Computed values

crystal	functional	remark	hopping barrier along the step's foot [eV]
a single Ir adatom at a close-packed step of Al(100)	RPBE	the same calculation in r2SCAN+rVV10 missed its lab check on barriers; the adatom is metastable, as it's lower once it enters or rearranges the surface; it may sink or react before it hops	0.839